Calculations on the reaction AsHC(CH3)3* → AsH2* + CH2C(CH3)2(g) (β-hydride elimination; the group's β H atom goes to the As atom that bore the alkyl) at the two atoms of one dimer (Ge-AsHC(CH3)3 and Ge-H) on otherwise H-terminated Si(001)-(2×1) with a top layer of Ge (A = 2.36 nm² per surface cell) with ωB97M-V//r2SCAN+rVV10 (remark: not checked against measurements; a lower path may exist; a structure isn't fully relaxed) yield an activation energy barrier (E$_a$) of 2.74 eV and an E$_a$,rev (from adsorbed products) of 1.79 eV.
Calculations on the reaction Si-H* + GaMe3 → Si-GaMe2* + CH4 (ligand exchange on a hydrogen-ended surface) on Si(100)-2×1 with both atoms of every dimer capped by a single H (A = 1.18 nm² per surface cell) with rev-vdW-DF2//r2SCAN+rVV10 (remark: not checked against measurements) yield an E$_a$ from the adsorbed state of 1.02 eV, a ΔE‡ measured from the infinitely separated reactants of 0.61 eV, an E$_a$,rev (from adsorbed products) of 1.68 eV and a maximum uphill energy along the full pathway through desorption, from any state to any later one of 1.02 eV.
Calculations on the etch step (*O)SiF3 + H(g) → *O• + SiHF3(g) (H• breaking the last Si-O back bond, from the Si side; once the site has reacted with 2 HF) on α-cristobalite SiO$_2$(101) slab with a surface concentration of 4.9 F atoms per nm² (surface area of 1.63 nm² per cell) with HSE06-D3(BJ)//r2SCAN+rVV10 (remark: this method missed its lab check on barriers; semilocal DFT tends to lower or remove radicals' barriers) yield an E$_a$ from the adsorbed state of 2.41 eV, a relative energy of the transition state, with the separated reactants as zero of 2.40 eV, a reverse activation barrier relative to the adsorbed products of 0.70 eV and an effective activation energy E$_a$,eff (largest uphill climb from any state to a later one, desorption included) of 2.41 eV.
With HSE06-D3(BJ)//r2SCAN+rVV10 with a ωB97M-V cluster correction, we obtain for the etch step (*N)2(*NH)SiF + H2O(g) → (*N)2SiF(OH)···*NH2 (H2O adding across the Si-N back bond (to *NH); biaxially strained by +2%) on β-Si$_3$N$_4$(0001) surface with 6.0 NH$_2$ groups and 6.0 NH groups per nm² (simulation cell of 1.56 nm²) (remark: r2SCAN+rVV10 missed its lab check on barriers) an E$_a$ (from the adsorbed state) of 1.71 eV, a transition-state energy minus the sum of the isolated reactant energies of 1.30 eV and a reverse barrier height of 0.71 eV.
With HSE06-D3(BJ)//r2SCAN+rVV10, we obtain for the reaction O-H* + HfCp2Cl2 → O-Hf(C5H5)Cl2* + CpH (HfCp2Cl2 = dichlorobis(cyclopentadienyl)hafnium) on a-WO$_3$ surface (4.1 OH nm⁻²) representing the native oxide of tungsten (A = 1.46 nm² per cell) (remark: r2SCAN+rVV10 missed its lab check on barriers; a lower path may exist; one patch of a glass that a learned potential made) an activation barrier relative to the adsorbed state of 1.43 eV and a transition-state level, with the zero of energy at the separated reactants of 0.19 eV.
Calculations on the etch step *Hf + *OH + HF(g) → *Hf-F + H2O(g) (HF turning OH into H2O) on hydroxylated monoclinic HfO$_2$(001) surface bearing 7.6 bridging OH/nm² (surface area of 1.06 nm² per cell) with RPBE//r2SCAN+rVV10 (remark: not checked against measurements; the barrier may be largely the molecule's release from another site) yield an E$_a$ from the adsorbed state of 0.31 eV, a relative energy of the transition state, with the separated reactants as zero of 0.07 eV and a reverse activation barrier relative to the adsorbed products of 0.44 eV.